Computed values

When the (001) surface of Np (Pnma) (5.9 Å film) is calculated with DFT-PBEsol, the density of states within about 0.2 eV of the Fermi energy is 2.759 states/eV per atom. We ran vdW-DF-cx on the (11-20) surface of MnFe2Ni (P3m1) (7.3 Å film) and found that its density of states within about 0.2 eV of the Fermi energy is 1.032 states/eV per atom, its degree of spin polarisation around E_F is -61.61 % and its largest local magnetic moment (spin contribution) is 3.935 Bohr magnetons. When a (001) film of Ti₂Co (~10 Å thick ({100} of the parent cubic lattice)) is calculated with DFT-PBEsol, the density of states within about 0.2 eV of the Fermi energy is 1.393 states/eV per atom and the largest local magnetic moment (spin contribution) is 0.000 Bohr magnetons. When RhCoNiAl₃ (P3m1) is calculated with DFT (LDA), the density of states within about 0.2 eV of the Fermi energy is 0.702 states/eV per atom and the largest local magnetic moment (spin contribution) is 0.000 Bohr magnetons. When the Ta₂RuPt (001) surface (C2/m) (slab thickness = 4.8 Å) is calculated with BEEF-vdW (remark: doubtful), the density of states within about 0.2 eV of the Fermi energy is 1.098 states/eV per atom. When CaMgIn (P-62m) is calculated with DFT-r2SCAN (remark: doubtful), the density of states within about 0.2 eV of the Fermi energy is 0.519 states/eV per atom. We ran DFT-PBEsol on tetragonal perovskite SrNbO₃ (I4/mcm) and found that its density of states within about 0.2 eV of the Fermi energy is 0.262 states/eV per atom. We ran DFT-HSE06 on a (100) film of Pt₈Al (~8 Å thick ({110} of the parent cubic lattice), outermost Pt replaced by Pd) and found that its density of states within about 0.2 eV of the Fermi energy is 0.862 states/eV per atom. We ran DFT-HSE06 on the NbW₅Mo₄ (110) surface (P4/mmm) (slab thickness = 4.5 Å) and found that its density of states within about 0.2 eV of the Fermi energy is 0.840 states/eV per atom. When the (0001) surface of Pt2Te (P63/mmc) (4.3 Å film) is calculated with DFT-r2SCAN, the density of states within about 0.2 eV of the Fermi energy is 0.712 states/eV per atom. We ran DFT-r2SCAN on the Ta₃WRu₂ (101) surface (P4/mmm) (slab thickness = 6.0 Å) and found that its density of states within about 0.2 eV of the Fermi energy is 1.036 states/eV per atom. We ran DFT-r2SCAN on the (11-20) surface of RuB (P-6m2) (8.5 Å film) and found that its density of states within about 0.2 eV of the Fermi energy is 0.412 states/eV per atom. We ran MS-B86bl on the Y₆AsN₂S₂ (110) surface (C2/m) (slab thickness = 15.9 Å) and found that its density of states within about 0.2 eV of the Fermi energy is 0.417 states/eV per atom. When Ga2Sn2Bi (P4/mbm) is calculated with r2SCAN-L, the density of states within about 0.2 eV of the Fermi energy is 0.495 states/eV per atom. We ran DFT-HSE06 on Au₂AgZn (P4/mmm) and found that its density of states within about 0.2 eV of the Fermi energy is 0.229 states/eV per atom and its mean carrier speed at the Fermi energy is 13.30 10⁵ m/s. We ran DFT-PBEsol on a (10-10) film of La₆GaSn₂ (slab thickness of about 7 Å, surface indexed in the ordered cell) and found that its density of states within about 0.2 eV of the Fermi energy is 1.387 states/eV per atom. We ran DFT-r2SCAN on the V₅Pt₄Ni (101) surface (P4/mmm) (slab thickness = 10.5 Å) and found that its density of states within about 0.2 eV of the Fermi energy is 1.108 states/eV per atom. When the Zr₂Nb₂C₃ (11-20) surface (R-3m) (slab thickness = 6.4 Å) is calculated with DFT-HSE06, the density of states within about 0.2 eV of the Fermi energy is 0.502 states/eV per atom. We ran DFT-r2SCAN on EuCo₂P₂ (I4/mmm) (remark: doubtful: it relaxed to a cell whose proportions differ from the given one's by over 8%) and found that its density of states within about 0.2 eV of the Fermi energy is 0.664 states/eV per atom, its degree of spin polarisation around E_F is 39.73 % and its largest local magnetic moment (spin contribution) is 6.798 Bohr magnetons. When the AuCuSn₂ (11-20) surface (R-3) (slab thickness = 11.0 Å) is calculated with DFT-PBEsol, the density of states within about 0.2 eV of the Fermi energy is 0.451 states/eV per atom. We ran DFT-HSE06 on the PbNbF₆ (001) surface (Fm-3m) (slab thickness = 8.8 Å) (remark: doubtful: a missing or small moment may come from starting with too little spin, or none) and found that its density of states within about 0.2 eV of the Fermi energy is 0.682 states/eV per atom. When the ZrMoSi (100) surface (Pnma) (slab thickness = 10.4 Å) is calculated with DFT-HSE06, the density of states within about 0.2 eV of the Fermi energy is 0.465 states/eV per atom. We ran r2SCAN+D3(BJ)-ATM on Mg₂Ag₃In (P-3m1) and found that its density of states within about 0.2 eV of the Fermi energy is 0.223 states/eV per atom. When the (110) surface of CaMg4La5 (P4/mmm) (11.1 Å film) is calculated with DFT-HSE06 (remark: doubtful), the density of states within about 0.2 eV of the Fermi energy is 0.928 states/eV per atom. We ran DFT-PBEsol on the Y₅Cu₄Al (110) surface (P4/mmm) (slab thickness = 4.9 Å) and found that its density of states within about 0.2 eV of the Fermi energy is 1.230 states/eV per atom. We ran MS1 on In₂AlAs₃ (P-3m1) and found that its density of states within about 0.2 eV of the Fermi energy is 0.468 states/eV per atom. When TiMo8 (C2/m) is calculated with SG4, the density of states within about 0.2 eV of the Fermi energy is 0.563 states/eV per atom. When W₄Mo₄Cr (Fmmm) is calculated with DFT-r2SCAN, the density of states within about 0.2 eV of the Fermi energy is 0.544 states/eV per atom. We ran DFT-PBEsol on the B2 BeCu (110) surface (slab thickness = 20.7 Å) and found that its density of states within about 0.2 eV of the Fermi energy is 0.259 states/eV per atom. When SrPtIn (P-62m) is calculated with DFT-r2SCAN, the density of states within about 0.2 eV of the Fermi energy is 0.515 states/eV per atom. When CrRh₃ (Pm-3m) is calculated with DFT-r2SCAN, the density of states within about 0.2 eV of the Fermi energy is 0.934 states/eV per atom, the mean carrier speed at the Fermi energy is 5.272 10⁵ m/s, the degree of spin polarisation around E_F is 23.06 % and the largest local magnetic moment (spin contribution) is 2.694 Bohr magnetons. When the (110) surface of V5MnRu4 (P4/mmm) (8.3 Å film) is calculated with DFT-r2SCAN, the density of states within about 0.2 eV of the Fermi energy is 0.859 states/eV per atom.